Calculated properties

Compound  Space group  Case  Theory  Result
NiMnTeS  R3m  -  r2SCAN+rVV10  vibrational free energy (50 K) 32 meV/atom; vibrational free energy (100 K) 27 meV/atom; vibrational free energy (200 K) 8 meV/atom; vibrational free energy (298 K) -23 meV/atom; vibrational free energy (600 K) -159 meV/atom; vibrational free energy (1000 K) -399 meV/atom
monoclinic barium dioxide  #14  -  DFT-r2SCAN  hole Frohlich coupling 10.2; mean longitudinal polar phonon 41 meV
AgCoPdO4  Imma  -  r2SCAN+U  mean phonon frequency (Ag) 111 cm-1; mean phonon frequency (Co) 338 cm-1; mean phonon frequency (Pd) 254 cm-1; mean phonon frequency (O) 494 cm-1
orthorhombic caesium praseodymium sulfate  #52  -  DFT-r2SCAN  vibrational free energy (50 K) 86 meV/atom; vibrational free energy (100 K) 83 meV/atom; vibrational free energy (200 K) 71 meV/atom; vibrational free energy (298 K) 53 meV/atom; vibrational free energy (600 K) -37 meV/atom; vibrational free energy (1000 K) -208 meV/atom
orthorhombic Ge2S3  #62  -  r2SCAN+rVV10  highest phonon frequency 370 cm-1; highest longitudinal phonon frequency at gamma 369 cm-1; mean phonon frequency 211 cm-1; Debye temperature of the mean phonon frequency 405 K; widest phonon gap 0 cm-1; zero point energy 39.2 meV/atom
orthorhombic strontium indium oxide  #62  electron carriers  HSE06 + spin-orbit coupling  Seebeck coefficient at 300 K (doping 1e+18 per cm³) -327 μV/K; Seebeck coefficient at 300 K (doping 1e+19 per cm³) -147 μV/K; Seebeck coefficient at 300 K (doping 1e+20 per cm³) -39 μV/K
rhombohedral Lu3AlO6  #148  electron carriers  HSE06 + spin-orbit coupling  highest power factor over relaxation time (300 K) 2.6 ×10¹⁰ W/(m K² s); highest power factor over relaxation time (600 K) 7.4 ×10¹⁰ W/(m K² s); highest power factor over relaxation time (900 K) 13 ×10¹⁰ W/(m K² s)
Na3GaS3  P21/c  -  DFT-r2SCAN  computed band gap 3.50 eV